DFT results

EAM (force field) predicts that PtPd2Al [I4/mcm] (remark: doubtful) has a shear modulus (Hill average) of 54.36 GPa, a Young's modulus (Hill average) of 149.6 GPa, an elastic constant C11 of 245.6 GPa, an elastic constant C12 of 175.9 GPa, an elastic constant C13 of 179.1 GPa and an elastic constant C33 of 254.7 GPa. PET-OMat-S (machine-learned potential) predicts that trigonal CoNi₃Pt₂ [P3m1] has a shear modulus (Hill average) of 94.50 GPa, a Young's modulus (Hill average) of 246.8 GPa, an elastic constant C11 of 370.6 GPa, an elastic constant C12 of 153.6 GPa, an elastic constant C13 of 125.3 GPa and an elastic constant C33 of 356.7 GPa. PBEsol gives monoclinic Cd₃Hg₂O₆Zn [C2/m] a shear modulus (Hill average) of 20.37 GPa, a Young's modulus (Hill average) of 54.55 GPa, a highest zone-centre vibration of the computed cell of 625.9 cm⁻¹, a Poisson's ratio (Hill average) of 0.339, a longitudinal speed of sound in a polycrystal of 3.092 km/s and a transverse speed of sound in a polycrystal of 1.526 km/s. SevenNet-l3i5 (machine-learned potential) gives monoclinic AsOPTh₂ [P2/m] a shear modulus (Hill average) of 28.82 GPa, a Young's modulus (Hill average) of 78.19 GPa, a highest zone-centre vibration of the computed cell of 571.9 cm⁻¹, a Poisson's ratio (Hill average) of 0.357, a longitudinal speed of sound in a polycrystal of 3.950 km/s and a transverse speed of sound in a polycrystal of 1.865 km/s. PET-MAD-S 1.6+D3(BJ) (machine-learned potential) gives Y4N2S2Se [C2/m] a shear modulus (Hill average) of 44.52 GPa, a Young's modulus (Hill average) of 111.2 GPa, a Poisson's ratio (Hill average) of 0.249, a longitudinal speed of sound in a polycrystal of 5.452 km/s, a transverse speed of sound in a polycrystal of 3.151 km/s and an elastic Debye temperature of 373.5 K. PBEsol predicts that monoclinic AgO₂Pd [P2/m] has a shear modulus (Hill average) of 34.14 GPa, a Young's modulus (Hill average) of 94.57 GPa, a Poisson's ratio (Hill average) of 0.385, a longitudinal speed of sound in a polycrystal of 4.808 km/s, a transverse speed of sound in a polycrystal of 2.080 km/s and an elastic Debye temperature of 297.9 K. PBEsol gives rhombohedral ordered In₀.₂₅Ga₀.₃₇₅Al₀.₃₇₅N [R3m] a shear modulus (Hill average) of 144.8 GPa, a Young's modulus (Hill average) of 358.0 GPa, an elastic constant C11 of 448.5 GPa and an elastic constant C12 of 135.0 GPa. PET-OMAD-S+D3(BJ) (machine-learned potential) gives Be4Si3CN8 [C2] a shear modulus (Hill average) of 188.3 GPa, a Young's modulus (Hill average) of 450.9 GPa, a highest zone-centre vibration of the computed cell of 991.6 cm⁻¹, an energy of mixing from BeCN2 and BeSiN2 in the I-42d structure of 64.26 meV/atom, a Poisson's ratio (Hill average) of 0.197 and a longitudinal speed of sound in a polycrystal of 12.29 km/s.